## Ga1 In1 O4 Zn1 (R3m), Al(Ga) defect, BTE-RTA at 300 K, ordered configuration, neutral defect density 1 × 10^20 cm^-3
HSE06 (partly with r2SCAN force constants) + T-matrix and Boltzmann transport results
remark: the same calculation in r2SCAN missed its lab check; the real, disordered material conducts heat much less well
phonon mean free path Λ corresponding to a normalized cumulative thermal conductivity of 50%: 150 nm

## α-cristobalite SiO2(101) slab with single (Q3) silanols at a coverage of 4.9 nm⁻², Si atom (in C3H9O4Si; bonded to H and 2 O, and to O of the surface) of the adsorbed product of the step O-SiHMe(OEt)* + O3 → O-SiH(OEt)(OOOMe)* (earlier: SiHMe(OEt)2 binds at O-H and loses OEt as EtOH), coverage = 0.61/nm2
HSE06 ΔSCF on r2SCAN+rVV10 geometries results
remark: not checked against measurements; the product may have lower forms
core-level Si 2p3/2 binding-energy shift (relative to Si bonded to H, 2 O and C in gaseous SiHMe(OEt)2): 1.14 eV

## bare (110) surface of NiAl, ordered monolayer of the amine C10H6F17N (R-NH2 → RNH2*, R = 1H,1H,2H,2H-perfluorodecyl), coverage 2.47 molecules nm⁻², 2 per surface cell
r2SCAN+rVV10 on rev-vdW-DF2 geometries results
remark: not checked against measurements
average reaction energy per adsorbate (uncoated surface and gas as reference, negative = favourable): -1.84 eV
work function of the surface without the monolayer: 4.86 eV

## B diffusion in the fcc Ir matrix, away from grain boundaries
PBEsol results
remark: the same calculation in r2SCAN missed its lab check
hopping barrier of interstitial B: 2.50 eV

## wz-AlN alloyed with As at an anion fraction of 2.08%, fully relaxed Al48N47As supercell
PBEsol results
remark: the same calculation in HSE06 missed its lab check
computed E_gap (counting any defect levels): 3.0 eV

## the aqueous conversion of [Zr(C2H4NO2)(OH)2(H2O)3]⁺ (capped trigonal prismatic, singlet, ligand bound by 1 amine N and 1 carboxyl O) to [Zr(C2H4NO2)(OH)2(H2O)4]⁺ (dodecahedral, singlet, ligand bound by 1 amine N and 1 carboxyl O), balanced by liquid water; ligand, in any protonation state: glycinate
ωB97M-V/SMD//B3LYP-D4 with 12 explicit outer waters and a learned potential's vibrations results
remark: not checked against measurements; unsure by about 10 kJ/mol
ΔG°(25 °C): 22.0 kJ/mol

## Al1 Os1 (Pm-3m), Pt diffusion via vacancies, at an Al lattice site with a paired Al vacancy, rich limits bounded by the pure elements or by spontaneously forming vacancies, no competing compounds included
PBEsol on r2SCAN geometries results
remark: the same calculation in r2SCAN missed its lab check; a lower, disordered structure isn't counted; an upper bound; diffusion in real samples may be far faster
E_a for diffusion, equilibrium c_v, Os-rich: 5.94 eV
E_a for diffusion, equilibrium c_v, Al-rich: 6.65 eV

## In-Ga-Zn oxide (amorphous, 3:1:1 metal atomic ratio), O atom (bonded to 3 In and 1 Zn at 2.06 to 2.26 Å), melt-quench model no. 6, without defects
r²SCAN results
remark: such values missed their lab check; a learned potential made the glass
¹⁷O NMR quadrupolar coupling parameter C_Q: 2.20 MHz
EFG tensor asymmetry: 0.70

## Ga-Zn-O in the amorphous phase (Ga:Zn at. ratio 5:1), Zn atom (bonded to 4 O; 3.48 Å from the defect) at interstitial H (charge +1; as a hydroxyl; nearest metals Ga at 2.4 Å, Ga at 2.4 Å, Ga at 2.8 Å, Ga at 3.0 Å and Ga at 3.1 Å)
r²SCAN results
remark: not checked against measurements; a learned potential made the glass; without the cell's charged background, about 0.2 eV higher per unit of positive charge; with the core hole its sign may differ
initial-state zinc 1s core-electron binding energy minus its mean value in the film without defects: 0.13 eV
initial-state Zn 1s core-level binding energy shift relative to the same atom in the defect-free structure: 0.44 eV

## aminated monoclinic HfO2(001), with 3.8 bridging NH2 and 3.8 bridging OH per nm², then modified (NH2 replaced by Cl: 0.9 per nm²), recoil ejection of HfCl from the surface, COM kick to HfCl along the outward normal, 5 Hf-O bonds to slab, group's Hf at depth 2.54 Å from topmost atom, A_cell = 1.06 nm², T = 0 K
r2SCAN+rVV10 on r2SCAN geometries results
remark: not checked against measurements
rigid separation energy of neutral HfCl from the surface (no atoms relaxed): 20.63 eV

## (001)-oriented SrTiO3/LaScO3 perovskite superlattice, (1,1) stacking, σ = 0, Pc, pseudocubic setting, a ≤ b
LDA results
remark: not checked against measurements
a: 3.931 Å
unit cell parameter b: 3.931 Å
c-axis lattice constant: 3.928 Å
volume per formula unit: 60.71 Å3
average M–X–M angle between connected octahedra: 157.3 °
maximum deviation of the cell angles from 90°: 0.1 °

## CH2CH2CH2CHCH ring adsorbed on Rh(100)
rev-vdW-DF2 results
remark: this method missed its lab check on binding energies
G_ads (harmonic), 10 Pa, 200 °C: -0.33 eV
G_ads (harmonic), 10 Pa, 300 °C: -0.06 eV
G_ads (harmonic), 10 Pa, 400 °C: 0.21 eV

## Ga-Zn-O in the amorphous phase (Ga:Zn at. ratio 1:2), nearest metal to an H on metal at an O vacancy holding one H (charge -1; with two electrons trapped on metals)
r²SCAN results
remark: such values missed their lab check; a learned potential made the glass; some sites may ionize in a larger cell; some sites include a lasting rearrangement of the glass; most sites are probably less stable than at charge +1
⁷¹Ga QCC magnitude (C_Q), max. of 10 sites where the metal is Ga: 28.5 MHz
1σ scatter in the magnitude of C_Q(⁷¹Ga) over 10 sites occupied by Ga: 6.3 MHz

## bixbyite In2O3 (Ia-3), N on O's site next to Ti on In's site, charge +3, spin 1/2, on the In site with 6 O at a mean 2.19 Å, about C1 symmetry, nucleus: In with 5 O at 2.10 to 2.16 Å, 3.53 Å from the atom with the most spin
r2SCAN on HSE06 geometries results
remark: the isotropic part lacks core polarization
isotropic hyperfine coupling constant a_iso for ¹¹⁵In: 7.82 MHz
axial hyperfine parameter b for indium-115 (with A∥ = a + 2b): 2.42 MHz

## interstitial H in amorphous In-Ga-Sn-Zn oxide (In:Ga:Sn:Zn = 2:1:1:2), 145-atom sample no. 3
HISS + transition-state theory with r2SCAN prefactors results
remark: a learned potential made the glass; the activation energy is too high, to judge by measurements on In-Ga-Zn oxides
E_a of defect diffusion in charge state +1, 100–400 °C: 1.06 eV
log10 of the pre-exponential factor of the diffusion coefficient in cm²/s, q = +1, from 100 to 400 °C: -1.6

## In-Zn-O in the amorphous phase (In:Zn at. ratio 1:1), In atom (bonded to 6 O; 2.95 Å from the defect) at interstitial H (charge +1; as a hydroxyl; nearest metals Zn at 2.5 Å, Zn at 2.5 Å, In at 2.7 Å, In at 3.0 Å and In at 3.0 Å)
r²SCAN results
remark: not checked against measurements; a learned potential made the glass; without the cell's charged background, about 0.2 eV higher per unit of positive charge; with the core hole its sign may differ
initial-state indium 1s core-electron binding energy minus its mean value in the film without defects: 0.15 eV
initial-state In 1s core-level binding energy shift relative to the same atom in the defect-free structure: -0.05 eV

## gas-phase ligand exchange between SnH3Cl and AlH3 to form SnH4 and AlH2Cl
r2SCAN-D4//ωB97X-D3(BJ) results
remark: not checked against measurements
activation enthalpy ΔH‡ at 298 K for the singlet pathway from isolated reactants: -53.7 kJ/mol

## θ-Al2O3 (C2/m), Hf on Al's site next to N on O's site, in its lowest form at each charge
r²SCAN results
remark: not checked against measurements
lowest diagonal component of the elastic dipole tensor in its principal axes, for charge state -2 and a Fermi level at the valence band edge (positive if it swells the crystal): 16.6 eV
elastic dipole P_mid (intermediate eigenvalue, positive for outward expansion of the crystal), charge -2, E_F = VBM: 21.1 eV
maximum principal elastic dipole, charge -2, E_F − E_VBM = 0 (positive for expansion): 23.7 eV

## gaseous MgHCl, name: chlorohydridomagnesium
binary-encounter-Bethe (BEB) theory on G0W0 levels//ωB97X-D3(BJ) results
remark: this method missed its lab check
maximum total electron-impact ionization cross section: 7.01 Å²

## gaseous Ir(MeCp)(CO), name: carbonyl(methylcyclopentadienyl)iridium
G0W0@ωB97X-D3(BJ)//ωB97X-D3(BJ) results
remark: not checked against measurements; a ground state's spin is unsure
ionization energy of occupied level 1, counted from the highest, degenerate levels grouped: 7.1 eV
ionization energy of occupied level 2, counted from the highest, degenerate levels grouped: 7.2 eV
ionization energy of occupied level 3, counted from the highest, degenerate levels grouped: 7.9 eV
ionization energy of occupied level 4, counted from the highest, degenerate levels grouped: 8.3 eV
ionization energy of occupied level 5, counted from the highest, degenerate levels grouped: 8.6 eV
ionization energy of occupied level 6, counted from the highest, degenerate levels grouped: 8.9 eV

## m-ZrO2, (Sc(Zr) + H(i)) complex, charge -1, spin 1/2, about C1 symmetry, nucleus: Zr with 7 O at 2.04 to 2.29 Å, 3.39 Å from the atom with the most spin
r2SCAN on HSE06 geometries results
remark: hardly checked against measurements for such a metal; this charge is never the stable one; much of the isotropic part may be the PAW potential's error; the isotropic part is numerically unsure by about 3 MHz; the orbital term is left out, and may be large; the isotropic part lacks core polarization; in a test radical the isotropic part was over 25% off the all-electron value
⁹¹Zr isotropic hyperfine coupling constant: 10.8 MHz

## Si–N bond-breaking reaction between HF and SiF3-N(SiH3)2 (silicon nitride in the cluster approximation) under aqueous conditions, 2 additional explicit water molecules, 1 M etchant, associative mechanism
LC-ωPBE-D3(BJ)/SMD//B3LYP-D4 results
remark: this method missed its lab check; the change with temperature is unreliable; ωB97M-V's Si-N barriers are far below those from measured etch rates
base-10 logarithm of the per-bond Eyring rate in s⁻¹ at 80 °C and an etchant concentration of 1 mol L⁻¹: 6.2

## In-Ga-Zn oxide (amorphous, 2:3:1 metal atomic ratio), O atom (bonded to 3 Ga; 3.64 Å from the defect) at interstitial H (charge -1; as a hydroxyl; nearest metals Zn at 2.3 Å, Zn at 2.4 Å, In at 2.6 Å, Ga at 2.6 Å and Ga at 2.7 Å)
r²SCAN results
remark: such values missed their lab check; a learned potential made the glass; metals trap two of the electrons, and in HSE06 such forms are almost never as stable as charge +1; includes a lasting rearrangement of the glass
¹⁷O NMR quadrupolar coupling parameter C_Q: 5.05 MHz
EFG tensor asymmetry: 0.29

## initially clean Ru(10-10) with 13.1 O atoms added per nm², recoil ejection of RuO from the surface, RuO with its shared ligands kicked outward normal to the surface, its Ru bonded to 8 surface Ru and 2 surface O atoms, its O atoms making 2 bonds to surface Ru, Ru 1.59 Å under the uppermost atom, 0.92 nm², 0 K, one run at 10.74 eV recoil
r2SCAN molecular dynamics results
vertical displacement of RuO at 146.07 fs: 3.51 Å
vertical displacement of RuO at 200.06 fs: 4.00 Å

## the aqueous cleavage of the Si-O bond of Si(OSiH3)(OH)2-OH (a cluster model of SiO2) by HF with H3PO4, 3 further explicit waters, etchant at 1 mol/L, its parts already together, associative path
ωB97M-V/SMD//B3LYP-D4 results
remark: this method missed its lab check
largest free energy barrier at 25 °C measured from the reactants or any preceding minimum: 56.5 kJ/mol
decadic logarithm of the Eyring–Polanyi rate per bond in s⁻¹ at 25 °C with the pre-formed etchant complex at 1 mol dm⁻³: 2.9

## In-Zn-O in the amorphous phase (In:Zn at. ratio 1:2), Zn atom (bonded to 5 O; 3.35 Å from the defect) at interstitial H (charge +1; as a hydroxyl; nearest metals Zn at 2.3 Å, In at 2.7 Å, Zn at 2.8 Å, In at 2.9 Å and Zn at 3.0 Å)
LAK on r2SCAN geometries results
remark: such values missed their lab check; a learned potential made the glass; includes a lasting rearrangement of the glass
⁶⁷Zn quadrupole coupling constant (C_Q): -13.6 MHz

## BeTe (F-43m), in shear on (111) along [11-2], other stresses relaxed
r²SCAN results
Be-Te bond length (most elongated bond of this type) under a shear strain of 38.5%: 2.590 Å
Be-Te bond length (most elongated bond of this type) under a shear strain of 42%: 2.620 Å
Be-Te bond length (most elongated bond of this type) under a shear strain of 45.5%: 2.699 Å

## cubic BAs, Rh(B) defect
DD-RSH-CAM results
minimum stable charge q_min: -1 e

## In-Ga-Zn oxide (amorphous, 3:2:1 metal atomic ratio), Ga atom (bonded to 5 O at 1.88 to 1.99 Å), melt-quench model no. 4, without defects
HSE06 on r2SCAN geometries results
remark: such values missed their lab check; a learned potential made the glass
⁷¹Ga quadrupolar coupling constant C_Q: 25.4 MHz

## Si2 Ta1 (P6222), freestanding 1.13-nm-thick (10-11)-oriented thin film, 29 atomic layers, symmetric Si termination, as-cut d_12 = 0.67 Å to the subsurface Si layer
PBEsol on rescaled r2SCAN geometries results
Fermi-level DOS per atom: 0.476 states/(eV atom)

## HfZrO4 (Pc), Sb on Hf's site, net spin 1 μB at charge 0 and 0 μB at charge -1
HISS results
remark: one charge is never the lowest (negative U); such values missed their lab check
structural relaxation energy of the q = 0 state from the atomic positions of the q = -1 state: 1.28 eV
S (q = 0, from the q = -1 geometry): 27
ħΩ (charge 0, 0/-1 configuration coordinate): 42 meV
structural relaxation energy of the q = -1 state from the atomic positions of the q = 0 state: 1.35 eV
S (q = -1, from the q = 0 geometry): 31
ħΩ (charge -1, 0/-1 configuration coordinate): 39 meV

## In-Ga-Zn oxide (amorphous, 4:1:1 metal atomic ratio), O atom (bonded to 3 In at 2.04 to 2.13 Å), melt-quench model no. 7, without defects
r²SCAN results
remark: such values missed their lab check; a learned potential made the glass
¹⁷O NMR quadrupolar coupling parameter C_Q: 4.99 MHz
EFG tensor asymmetry: 0.14